- yttrium sesquioxide [Pccn]: DFT-PBE (remark: doubtful: it includes the strain energy of another functional's geometry) ΔE$_{f}$ -3.44 eV per atom; vs measured: Y2O3 (cubic, Ia-3): formation enthalpy -1905 kJ/mol (298 K)
- MgCdSnGeO6 [R3]: DFT-PBE (remark: doubtful: it includes the strain energy of another functional's geometry) ΔE$_{f}$ -1.68 eV per atom
- LaSc2S4Br [P4/mmm]: DFT-r2SCAN ΔE$_{f}$ -2.16 eV per atom
- AgCuNiSn [R3m]: AM05 (remark: doubtful: it includes the strain energy of another functional's geometry) ΔE$_{f}$ 0.00 eV per atom
- monoclinic Tl2ZnTiS4 [C2/m]: DFT (LDA) (remark: doubtful: it includes the strain energy of another functional's geometry) ΔE$_{f}$ -0.80 eV per atom
- Pb$_{2}$SnTiO$_{6}$ [P4mm]: DFT-PBEsol ΔE$_{f}$ -1.92 eV per atom
- cubic perovskite GeTiO$_{3}$: SCAN ΔE$_{f}$ -2.19 eV per atom
- BiTeF [P6$_{3}$mc]: r2SCAN+D3(BJ) ΔE$_{f}$ -1.21 eV per atom
- BeHg$_{3}$O$_{4}$ [I$\bar{4}$2m]: DFT-PBEsol ΔE$_{f}$ -0.83 eV per atom
- MnPd$_{3}$SiGe [Pnma]: DFT-PBE ΔE$_{f}$ -0.49 eV per atom
- Ni$_{2}$As$_{2}$S$_{3}$Se$_{3}$ [R3]: r2SCAN+rVV10 ΔE$_{f}$ -0.16 eV per atom
- Na$_{2}$TaNbO$_{6}$ [C2]: DFT (LDA) (remark: doubtful: it includes the strain energy of another functional's geometry) ΔE$_{f}$ -2.84 eV per atom
- Ge3Sn [P-3m1]: DFT-PBEsol ΔE$_{f}$ 0.05 eV per atom
- Al$_{4}$AsP$_{3}$ [P$\bar{4}$3m]: DFT-PBEsol ΔE$_{f}$ -0.54 eV per atom
- YSb$_{5}$O$_{12}$ [R$\bar{3}$m]: DFT-PBE (remark: doubtful: it includes the strain energy of another functional's geometry) ΔE$_{f}$ -1.43 eV per atom
- TiMoN$_{2}$ [R$\bar{3}$m]: PET-OMat-S (machine-learned potential) ΔE$_{f}$ -0.98 eV per atom
- BaPbHf$_{2}$O$_{6}$ [P4/mmm]: DFT-PBEsol ΔE$_{f}$ -2.98 eV per atom
- Mo$_{4}$SSe$_{5}$Te$_{2}$ [Pm]: PBE+rVV10L (remark: doubtful: it includes the strain energy of another functional's geometry) ΔE$_{f}$ -0.58 eV per atom
- dipotassium tetrabromopalladate [P4/mmm]: DFT-PBEsol ΔE$_{f}$ -1.29 eV per atom; vs measured: formation enthalpy -908.8 kJ/mol
- AlB$_{3}$N$_{4}$ [P$\bar{6}$m2]: r2SCAN+rVV10 (remark: doubtful: it includes the strain energy of another functional's geometry) ΔE$_{f}$ -0.76 eV per atom
- Lu$_{4}$OsFe$_{6}$Ge$_{6}$ [Im$\bar{3}$m]: DFT-PBE ΔE$_{f}$ -0.43 eV per atom
- MgGeTe3 [Pm]: DFT (LDA) (remark: doubtful: it includes the strain energy of another functional's geometry) ΔE$_{f}$ -0.24 eV per atom
- molybdenum monophosphide [P6$_{3}$/mmc]: LAK (remark: doubtful: it includes the strain energy of another functional's geometry) ΔE$_{f}$ -0.59 eV per atom
- Na2SeO [P31m]: SevenNet-0 (machine-learned potential) ΔE$_{f}$ -0.97 eV per atom
- PbGeSi$_{6}$ [P3m1]: DFT-PBEsol (remark: doubtful: it includes the strain energy of another functional's geometry) ΔE$_{f}$ 0.20 eV per atom
- HgMn$_{2}$O$_{4}$ [C2/c]: DFT-PBE ΔE$_{f}$ -1.28 eV per atom
- defect chalcopyrite cadmium indium selenide [I$\bar{4}$]: DFT-PBE ΔE$_{f}$ -0.58 eV per atom
- Al2PI [P-6m2]: rev-vdW-DF2 ΔE$_{f}$ -0.16 eV per atom
- MgY$_{2}$NiCu [Cmmm]: revPBE ΔE$_{f}$ -0.32 eV per atom
- CrNbN$_{2}$ [P4/mmm]: DFT-PBEsol ΔE$_{f}$ -0.88 eV per atom
- Nb$_{3}$IrSi$_{4}$ [Pm]: DFT-PBE (remark: doubtful: it includes the strain energy of another functional's geometry) ΔE$_{f}$ -0.45 eV per atom
- orthorhombic Sr2CdWO6 [Pmmn]: DFT (LDA) (remark: doubtful: it includes the strain energy of another functional's geometry) ΔE$_{f}$ -2.78 eV per atom